Calculated properties

With TASK, we obtain for a Si dangling bond (backed by three Si) with added O near the interface of HfSiO4 on Si(001) (0.6 Å into the Si from interface 2, the lower (001) face of Si against HfSiO4) (remark: one site in one model; one charge is only metastable; a lower structure may be missing; the passivant also bonds to other atoms; the defect moves or rebonds away from this site; includes a wider rearrangement of the stack; its rebonding leaves an atom further out short of a bond; the same calculation in HSE06 missed its lab check) a trap energy ET − EV for the +1/-1 transition, referenced to the Si valence band of -0.55 eV.
Calculations on a regular Si-Si bond with added NH near the interface of SiO2 on Si(001) (0.2 Å into the a-SiO2 from interface 2) with hybrid DFT (HSE06) (remark: one site in one model; one charge is only metastable; a lower structure may be missing; this method missed its lab check) yield a trap energy ET − EV for the +2/+1 transition, referenced to the Si valence band of -0.16 eV, a trap energy ET − EV for the +2/0 transition, referenced to the Si valence band of -0.65 eV and a trap energy ET − EV for the +1/0 transition, referenced to the Si valence band of -1.14 eV.